First-principles data

Within r²SCAN with semicore states, an O atom (bonded to 1 In and 3 Zn at 1.96 to 2.11 Å) in melt-quenched amorphous InGaZnO$_4$ (quench rate 3 K/ps) (defect-free, quenched sample 3) (remark: such values missed their lab check; a learned potential made the glass) is found to have a quadrupole coupling C_Q of ¹⁷O of -2.82 MHz.